Simulation summary

1. aqueous [Ga(C2H7NO)(OH)(H2O)3]²⁺, octahedral, singlet, ligand bound by 1 alcohol OH and 1 amine N, protonated at coordinated alcohol O; ligand, in any protonation state: ethanolamine: ωB97M-V/SMD//B3LYP-D4 with no outer waters HOMO energy -11.070 eV, LUMO energy (may be a diffuse state) 0.290 eV, continuum solvation energy -925.5 kJ/mol, dipole moment (about the center of mass) 7.71 D
2. hfac ligand loss from Ir(hfac)(CO)* to give Ir(CO)* and hfac* on Ir(211), hfac: hexafluoroacetylacetonate: r2SCAN+rVV10//rev-vdW-DF2 (remark: this method puts whole depositions too far uphill) reaction energy (each species adsorbed separately) -0.33 eV
3. bare, unpassivated amorphous InGaZnO4, N atom (bonded to 2 C and Hf) of intact adsorbed Hf(NMe2)4, areal coverage of 0.86 per square nanometer: PBEsol ΔSCF on r2SCAN+rVV10 geometries (remark: not checked against measurements; one small patch, and a learned potential made the glass; partly dissociated, with a bond stretched by over 18%) core-level N 1s binding-energy shift (relative to N bonded to 2 C and Hf in gaseous Hf(NMe2)4) 0.63 eV
4. gaseous HNEt2⁺, doublet, cation of: diethylamine: ωB97X-D3(BJ) Hirshfeld charge on each CH3 group 0.13 e, Hirshfeld charge on each CH2 group 0.22 e, Hirshfeld charge on the NH group 0.30 e, lowest Hirshfeld spin population on one CH3 group 0.01, highest Hirshfeld spin population on one CH3 group 0.02, Hirshfeld spin population on each CH2 group 0.14
5. N_O in amorphous In-Ga-Zn-O (In:Ga:Zn = 1:2:1), charge +1, as N bonded to an O, with O bonded to Ga at 1.88 Å, Zn at 2.08 Å, and N bonded to Zn at 1.96 Å, Ga at 1.96 Å, In at 2.38 Å: DFT (r2SCAN) (remark: a learned potential made the glass) O-N bond length 1.545 Å, highest harmonic wavenumber of the defect's atoms, with the host held 751 cm-1, Bader charge of that O -0.94 e, Bader charge of that N -0.88 e
6. cubic silicon (Fd-3m, no. 227), (111) cleavage through a layer of interstitial N, N at the cleaved surface after relaxation, N areal density 1.95 nm⁻², i.e. 1 per 4 in-plane primitive cells, uncharged cell, interlayer spacing 2.36 Å at the cut: DFT (r2SCAN) Bader charge of N -2.09 e, shortest N-Si distance 1.632 Å, height of N above the outermost host atom 0.47 Å, magnetic moment of N 0.01 μB
7. tetragonal ordered Ge0.25Si0.75 (P-4m2, no. 115), silicon-site titanium (Ti_Si), chemically ordered alloy, 2g lattice site, coordination shell of 2 Si and 2 Ge with mean radius 2.38 Å: DD-RSH-CAM (remark: this method missed its lab check on levels) zero phonon line (hole capture at charge -1) 0.70 eV, relaxation energy (hole capture at charge -1) 0.05 eV, emission peak if radiative (hole capture at charge -1) 0.65 eV, emission width at 300 K (hole capture at charge -1) 0.12 eV
8. two-atom system of uncharged Cu and Pd in free space, b = 0 trajectory on the lowest electronic state found, as a function of relative translational energy: scalar-relativistic CCSD(T) (remark: not checked against measurements) distance of closest approach (at 10 eV) 1.533 Å, distance of closest approach (at 100 eV) 1.064 Å
9. hexagonal silicon carbide (P6_3mc, no. 186), 90° Shockley partial on (0001), 4H polytype, Burgers vector 1/3⟨1-100⟩, line along ⟨11-20⟩, glide plane (0001), core structure: glide set, with the single-period reconstruction, dipole array with cores 19 Å apart: DFT (r2SCAN) (remark: not checked against measurements) smallest bond angle (at the Si core) 95 degrees, largest bond angle (at the Si core) 134 degrees, lowest change in an atom's Voronoi volume from the bulk (at the Si core) -5.6 %, highest change in an atom's Voronoi volume from the bulk (at the Si core) 13.2 %
10. amorphous phase of In-Ga-Zn-O with 1:3:2 cation stoichiometry, O atom (bonded to 1 In and 2 Ga; 2.56 Å from the defect) at interstitial H (charge -1; as H on metal; nearest metals Zn at 1.6 Å, Ga at 2.2 Å, Zn at 2.7 Å, Ga at 2.9 Å and In at 3.0 Å): DFT (r2SCAN) (remark: not checked against measurements; a learned potential made the glass; usually not the lowest form at this charge; without the cell's charged background, about 0.2 eV higher per unit of positive charge; with the core hole its sign may differ) initial-state O 1s binding-energy shift (relative to its element's mean in the defect-free film) -0.12 eV, initial-state O 1s binding-energy shift (relative to the same atom without the defect) -0.13 eV
11. unsupported 6-cation-layer HfO2 (001) slab cleaved from the monoclinic P21/c phase, double-sided H2O adsorption, 2 per side per 26 Å² cell: LDA on r2SCAN+rVV10 geometries (remark: not checked against measurements) energy relative to the bulk monoclinic (P21/c) phase and free H2O at 0 K -111.5 meV per cation
12. clean RuAl(110) surface, Si atom (in BrSi; bonded to Br, and to 2 Ru of the surface) of reacted SiBr4 (split into BrSi (on Ru), 2 × Br (on Al and Ru) and Br (on Ru)), areal coverage of 1.00 per square nanometer: PBEsol ΔSCF on r2SCAN+rVV10 geometries (remark: not checked against measurements; other products may be lower) core-level Si 2p3/2 binding-energy shift (relative to Si bonded to 4 Br in gaseous SiBr4, after adding the adsorbate-free surface's work function) -4.86 eV